γ-MnO2 (C2/m, monoclinic); r²SCAN+U; rms displacement at 298 K (Mn, a) 0.051 Å; rms displacement at 298 K (Mn, b) 0.048 Å; rms displacement at 298 K (Mn, c) 0.057 Å; rms displacement at 298 K (O, a) 0.068 Å; rms displacement at 298 K (O, b) 0.060 Å; rms displacement at 298 K (O, c) 0.070 Å
Ba(SCN)Cl (P21/m, monoclinic); r2SCAN; rms displacement at 298 K (Cl, a) 0.127 Å; rms displacement at 298 K (Cl, b) 0.138 Å; rms displacement at 298 K (Cl, c) 0.138 Å
Cu2HgSnS4 (Pmn21, orthorhombic); r2SCAN; rms displacement at 298 K (Sn, a) 0.101 Å; rms displacement at 298 K (Sn, b) 0.102 Å; rms displacement at 298 K (Sn, c) 0.097 Å; rms displacement at 298 K (S, a) 0.108 Å; rms displacement at 298 K (S, b) 0.110 Å; rms displacement at 298 K (S, c) 0.103 Å
monoclinic Nb6C5 (C2/m); r2SCAN; rms displacement at 298 K (Nb, a) 0.050 Å; rms displacement at 298 K (Nb, b) 0.050 Å; rms displacement at 298 K (Nb, c) 0.049 Å; rms displacement at 298 K (C, a) 0.059 Å; rms displacement at 298 K (C, b) 0.059 Å; rms displacement at 298 K (C, c) 0.059 Å
chromatite (CaCrO4); r2SCAN; rms displacement at 298 K (Ca, c) 0.080 Å; rms displacement at 298 K (Ca, perpendicular to c) 0.096 Å; rms displacement at 298 K (Cr, c) 0.070 Å; rms displacement at 298 K (Cr, perpendicular to c) 0.089 Å; rms displacement at 298 K (O, c) 0.100 Å; rms displacement at 298 K (O, perpendicular to c) 0.124 Å
BaY2MnS5 (I4/mcm, tetragonal); r2SCAN; rms displacement at 298 K (S, c) 0.108 Å; rms displacement at 298 K (S, perpendicular to c) 0.107 Å
ZrTiS6 (Pm, monoclinic); r²SCAN+rVV10; rms displacement at 298 K (S, a) 0.097 Å; rms displacement at 298 K (S, b) 0.102 Å; rms displacement at 298 K (S, c) 0.102 Å
TaVO4 (C2/m, monoclinic); r²SCAN+U; rms displacement at 298 K (Ta, a) 0.058 Å; rms displacement at 298 K (Ta, b) 0.054 Å; rms displacement at 298 K (Ta, c) 0.058 Å; rms displacement at 298 K (V, a) 0.064 Å; rms displacement at 298 K (V, b) 0.060 Å; rms displacement at 298 K (V, c) 0.062 Å
ScVO3 (Pnma, orthorhombic); r²SCAN+U; rms displacement at 298 K (O, a) 0.070 Å; rms displacement at 298 K (O, b) 0.085 Å; rms displacement at 298 K (O, c) 0.076 Å
SnGe2As3 (C2/m); r²SCAN+rVV10; rms displacement at 298 K (As, a) 0.127 Å; rms displacement at 298 K (As, b) 0.103 Å; rms displacement at 298 K (As, c) 0.118 Å
KAg3Mn(CN)6 (P312); r2SCAN; rms displacement at 298 K (K, c) 0.193 Å; rms displacement at 298 K (K, perpendicular to c) 0.181 Å; rms displacement at 298 K (Ag, c) 0.165 Å; rms displacement at 298 K (Ag, perpendicular to c) 0.234 Å; rms displacement at 298 K (Mn, c) 0.107 Å; rms displacement at 298 K (Mn, perpendicular to c) 0.157 Å
TmAsS (Pnma, orthorhombic); r2SCAN; rms displacement at 298 K (S, a) 0.075 Å; rms displacement at 298 K (S, b) 0.072 Å; rms displacement at 298 K (S, c) 0.073 Å
SrCoP2O7 (P21/c); r²SCAN+U; rms displacement at 298 K (P, a) 0.071 Å; rms displacement at 298 K (P, b) 0.072 Å; rms displacement at 298 K (P, c) 0.072 Å; rms displacement at 298 K (O, a) 0.096 Å; rms displacement at 298 K (O, b) 0.094 Å; rms displacement at 298 K (O, c) 0.094 Å
Ba3TaAs3O (Pnma, orthorhombic); r²SCAN+rVV10; rms displacement at 298 K (Ba, a) 0.107 Å; rms displacement at 298 K (Ba, b) 0.113 Å; rms displacement at 298 K (Ba, c) 0.112 Å; rms displacement at 298 K (Ta, a) 0.084 Å; rms displacement at 298 K (Ta, b) 0.095 Å; rms displacement at 298 K (Ta, c) 0.090 Å
LiSr3SbO6 (R-3c, rhombohedral); r2SCAN; rms displacement at 298 K (Li, c) 0.124 Å; rms displacement at 298 K (Li, perpendicular to c) 0.205 Å; rms displacement at 298 K (Sr, c) 0.077 Å; rms displacement at 298 K (Sr, perpendicular to c) 0.078 Å; rms displacement at 298 K (Sb, c) 0.059 Å; rms displacement at 298 K (Sb, perpendicular to c) 0.059 Å
(H3O)2ZrF6 (C2/c, monoclinic); r²SCAN+rVV10; rms displacement at 298 K (H, a) 0.172 Å; rms displacement at 298 K (H, b) 0.153 Å; rms displacement at 298 K (H, c) 0.191 Å; rms displacement at 298 K (F, a) 0.142 Å; rms displacement at 298 K (F, b) 0.109 Å; rms displacement at 298 K (F, c) 0.150 Å
Cu2GaAlO4 (P-3m1, trigonal); r2SCAN; rms displacement at 298 K (O, c) 0.060 Å; rms displacement at 298 K (O, perpendicular to c) 0.067 Å
LiScS2 (R-3m); r2SCAN; rms displacement at 298 K (Li, c) 0.154 Å; rms displacement at 298 K (Li, perpendicular to c) 0.168 Å; rms displacement at 298 K (Sc, c) 0.096 Å; rms displacement at 298 K (Sc, perpendicular to c) 0.079 Å; rms displacement at 298 K (S, c) 0.087 Å; rms displacement at 298 K (S, perpendicular to c) 0.083 Å
Li2Si2O5 (Ccc2); r2SCAN; rms displacement at 298 K (O, a) 0.096 Å; rms displacement at 298 K (O, b) 0.098 Å; rms displacement at 298 K (O, c) 0.089 Å
SrCaGa4O8 (Imm2); r2SCAN; rms displacement at 298 K (Sr, a) 0.103 Å; rms displacement at 298 K (Sr, b) 0.122 Å; rms displacement at 298 K (Sr, c) 0.115 Å; rms displacement at 298 K (Ca, a) 0.093 Å; rms displacement at 298 K (Ca, b) 0.088 Å; rms displacement at 298 K (Ca, c) 0.088 Å
HfPN3 (C2/c, monoclinic); r2SCAN; rms displacement at 298 K (Hf, a) 0.069 Å; rms displacement at 298 K (Hf, b) 0.056 Å; rms displacement at 298 K (Hf, c) 0.055 Å; rms displacement at 298 K (P, a) 0.049 Å; rms displacement at 298 K (P, b) 0.054 Å; rms displacement at 298 K (P, c) 0.051 Å
BiMnO(AsO4) (P-1, triclinic); r²SCAN+U; rms displacement at 298 K (Bi, a) 0.087 Å; rms displacement at 298 K (Bi, b) 0.095 Å; rms displacement at 298 K (Bi, c) 0.076 Å; rms displacement at 298 K (Mn, a) 0.085 Å; rms displacement at 298 K (Mn, b) 0.099 Å; rms displacement at 298 K (Mn, c) 0.100 Å
Y3MnAlS7 (P63, hexagonal); r2SCAN; rms displacement at 298 K (Y, c) 0.092 Å; rms displacement at 298 K (Y, perpendicular to c) 0.092 Å; rms displacement at 298 K (Mn, c) 0.093 Å; rms displacement at 298 K (Mn, perpendicular to c) 0.100 Å; rms displacement at 298 K (Al, c) 0.076 Å; rms displacement at 298 K (Al, perpendicular to c) 0.092 Å
Cs2CoSiO4 (Cmc21, orthorhombic); r²SCAN+U; rms displacement at 298 K (Cs, a) 0.119 Å; rms displacement at 298 K (Cs, b) 0.144 Å; rms displacement at 298 K (Cs, c) 0.135 Å; rms displacement at 298 K (Co, a) 0.098 Å; rms displacement at 298 K (Co, b) 0.122 Å; rms displacement at 298 K (Co, c) 0.106 Å
ZnFe(CO3)2 (P-1, triclinic); r²SCAN+U; rms displacement at 298 K (C, a) 0.073 Å; rms displacement at 298 K (C, b) 0.074 Å; rms displacement at 298 K (C, c) 0.079 Å; rms displacement at 298 K (O, a) 0.081 Å; rms displacement at 298 K (O, b) 0.081 Å; rms displacement at 298 K (O, c) 0.097 Å
BaCaFe4O7 (Cc); r²SCAN+U; rms displacement at 298 K (Fe, a) 0.095 Å; rms displacement at 298 K (Fe, b) 0.095 Å; rms displacement at 298 K (Fe, c) 0.094 Å; rms displacement at 298 K (O, a) 0.115 Å; rms displacement at 298 K (O, b) 0.114 Å; rms displacement at 298 K (O, c) 0.129 Å
Cu3Cr8SnS16 (R3m, rhombohedral); r2SCAN; rms displacement at 298 K (S, c) 0.080 Å; rms displacement at 298 K (S, perpendicular to c) 0.080 Å
BaSr(CO3)2 (C2/c, monoclinic); r2SCAN; rms displacement at 298 K (Ba, a) 0.101 Å; rms displacement at 298 K (Ba, b) 0.094 Å; rms displacement at 298 K (Ba, c) 0.102 Å; rms displacement at 298 K (Sr, a) 0.096 Å; rms displacement at 298 K (Sr, b) 0.091 Å; rms displacement at 298 K (Sr, c) 0.090 Å
MnVP2O7 (C2, monoclinic); r²SCAN+U; rms displacement at 298 K (P, a) 0.067 Å; rms displacement at 298 K (P, b) 0.075 Å; rms displacement at 298 K (P, c) 0.068 Å; rms displacement at 298 K (O, a) 0.101 Å; rms displacement at 298 K (O, b) 0.104 Å; rms displacement at 298 K (O, c) 0.100 Å
CrRhGeO6 (P42nm, tetragonal); r²SCAN+U; rms displacement at 298 K (Cr, c) 0.047 Å; rms displacement at 298 K (Cr, perpendicular to c) 0.053 Å; rms displacement at 298 K (Rh, c) 0.042 Å; rms displacement at 298 K (Rh, perpendicular to c) 0.046 Å; rms displacement at 298 K (Ge, c) 0.049 Å; rms displacement at 298 K (Ge, perpendicular to c) 0.055 Å
SrNiP2O7 (P21/c); r²SCAN+U; rms displacement at 298 K (P, a) 0.071 Å; rms displacement at 298 K (P, b) 0.069 Å; rms displacement at 298 K (P, c) 0.070 Å; rms displacement at 298 K (O, a) 0.096 Å; rms displacement at 298 K (O, b) 0.091 Å; rms displacement at 298 K (O, c) 0.094 Å
AgScP2O7 (P21/c); r2SCAN; rms displacement at 298 K (Ag, a) 0.108 Å; rms displacement at 298 K (Ag, b) 0.200 Å; rms displacement at 298 K (Ag, c) 0.194 Å; rms displacement at 298 K (Sc, a) 0.077 Å; rms displacement at 298 K (Sc, b) 0.077 Å; rms displacement at 298 K (Sc, c) 0.072 Å